α-cristobalite SiO2(101) with 4.9 single silanols per nm², band of the symmetric N-C stretch of CH3 bonded to N (3 modes per cell) at the reacting site after the step Zr-O-H* + Hf(NMe2)4 → Zr-O-Hf(NMe2)3* + HNMe2 (earlier: ZrCl4 binds at O-H and loses Cl as HCl, then H2O replaces the grafted group's Cl with OH, releasing HCl (three times)), 1.6 nm² cell by r2SCAN+rVV10 (remark: not checked against measurements; the product may have lower forms) -> infrared intensity (per cell, field normal to the surface) 130 km/mol